| compound | space group | system | functional | remark | result |
|---|---|---|---|---|---|
| Mo1 Se6 Sn1 W1 | P3m1, no. 156 | - | r2SCAN+rVV10 | doubtful | density of electronic states g(E) within roughly 0.2 eV on either side of the Fermi level 0.296 states/eV per atom |
| Li1 O6 Os1 Pb2 | Fm$\bar{3}$m, no. 225 | - | DFT-PBEsol | - | density of electronic states g(E) within roughly 0.2 eV on either side of the Fermi level 0.302 states/eV per atom |
| B2 PdCu | - | at p = 12 GPa | DFT-r2SCAN | doubtful | density of electronic states g(E) within roughly 0.2 eV on either side of the Fermi level 0.558 states/eV per atom |
| C1 N3 Ti4 | C2/m, no. 12 | [100] axis strained by +1.6%, remaining dimensions unchanged | DFT-PBEsol | - | density of electronic states g(E) within roughly 0.2 eV on either side of the Fermi level 0.360 states/eV per atom; strain energy per atom 3.933 meV per atom; uniaxial stress (tension positive) 8.431 GPa |
| Ge3 Pd1 Pt3 Si1 | Pm, no. 6 | - | DFT-PBEsol | - | density of electronic states g(E) within roughly 0.2 eV on either side of the Fermi level 0.269 states/eV per atom |
| TiIrO4 | Cmmm | +1% uniaxial strain along [001] | LDA (VWN) | - | density of electronic states g(E) within roughly 0.2 eV on either side of the Fermi level 0.369 states/eV per atom |
| N5 V4 Zr1 | R$\bar{3}$m, no. 166 | in the ZrTi$_{4}$N$_{5}$ lattice | DFT-r2SCAN | - | density of electronic states g(E) within roughly 0.2 eV on either side of the Fermi level 0.759 states/eV per atom |
| Br1 In2 Ni3 P1 | R3m, no. 160 | - | DFT-r2SCAN | - | density of electronic states g(E) within roughly 0.2 eV on either side of the Fermi level 0.430 states/eV per atom |